Cu2HgSiSe2S2 (space group Fmm2), N on Se's site by DD-RSH-CAM (remark: further charges may be stable) => (0/-1) charge transition level above the VBM 0.93 eV, (0/-1) charge transition level below the CBM 0.77 eV
InS (space group R3m), F on S's site, site 3a at 0 0 0.29 by DD-RSH-CAM => (+1/-1) charge transition level above the VBM 1.55 eV, (+1/-1) charge transition level below the CBM 0.47 eV
hcp cobalt metal, interstitial O (O$_{i}$) diffusion by DFT-r2SCAN (remark: In r2SCAN this host's supercell distorts by itself, as its close-packed layers shift by about 0.02 Å into pairs, which gains about 0.3 eV) => migration barrier in the (0 0 1) plane 0.98 eV, upper bound on the 3D migration barrier 0.98 eV
orthorhombic Mg$_2$Ru$_5$B$_4$ (space group No. 55), neutral Ru vacancy (V$_{Ru}$), Wyck. 4h, x/a = 0.11, y/b = 0.74, z/c = 0.5, Ru-rich chemical potentials by DFT-r2SCAN => defect formation energy (no ionic relaxation) 2.40 eV, change in net magnetic moment 0.0 μB
CuBSe2 (space group Pna21), Cu vacancy by r2SCAN with HSE06 band edges => (0/-1) charge transition level above the VBM 0.07 eV, (0/-1) charge transition level below the CBM 2.54 eV
orthorhombic Y$_5$Mg$_8$Cu$_5$ (space group No. 51), Mg–Y antisite pair, charge: 0 by DFT-r2SCAN => energy cost of swapping two nearby atoms 0.78 eV
orthorhombic BaGa$_4$O$_7$ (space group No. 31), N-on-O substitution (N$_{O}$), 4b site (0.23, 0.85, 0.36), under growth conditions most favorable to the defect by r2SCAN with HSE06 band edges => formation energy with the Fermi level at midgap 2.09 eV
monoclinic Cu$_2$InGaTe$_2$Se$_2$(110) surface (space group No. 5), terminated by Te over Ga and, on the other side, terminated by Cu over Se by r2SCAN+rVV10 => average surface formation energy 0.53 J/m2, mean direction-averaged surface stress (tensile positive) 0.1 N/m
tetragonal AgMg$_2$GaTe$_4$ (space group No. 121), Te vacancy (V$_{Te}$) by DFT-HSE06 => (+2/0) charge transition level above the VBM 0.84 eV, (+2/0) charge transition level below the CBM 1.34 eV
3R-copper(I) gallium oxide, Ga-on-Cu antisite (Ga$_{Cu}$) by r2SCAN with HSE06 band edges (remark: further charges may be stable) => emission bandwidth at 300 K for hole capture by a center of charge 0 0.36 eV
hexagonal Ni$_7$B$_3$(10$\bar{1}$0) surface (space group No. 186), terminated by Ni over 2 Ni by DFT-r2SCAN => surface energy σ 2.4 J/m2
triclinic Ag$_6$BiF$_{12}$(001) surface (space group No. 2), terminated by F over Ag and F by DFT-r2SCAN => directionally averaged tensile surface stress -0.7 N/m
Bi1.75As0.25S3 (space group Pnma), random alloy by r2SCAN+rVV10 => volume per atom 25 A^3/atom
Cd3Se2S (space group Cc), S on Cd's site, site 4a at 0.02 0.42 0.01 by r2SCAN+rVV10 with HSE06 band edges => (+2/+1) charge transition level above the VBM 0.08 eV, (+2/+1) charge transition level below the CBM 1.61 eV, (+1/0) charge transition level above the VBM 0.41 eV, (+1/0) charge transition level below the CBM 1.28 eV, (0/-1) charge transition level above the VBM 1.30 eV, (0/-1) charge transition level below the CBM 0.39 eV
α-AgSbS2 (space group C2/c), interstitial H, in the growth that favours it most by r2SCAN with HSE06 band edges => formation energy with the Fermi level at midgap 1.21 eV
trigonal SrAs$_2$O$_6$ (space group No. 162), As self-interstitial (As$_{i}$), at the allowed chemical potentials that minimize its formation energy by r2SCAN with HSE06 band edges => formation energy with the Fermi level at midgap 4.01 eV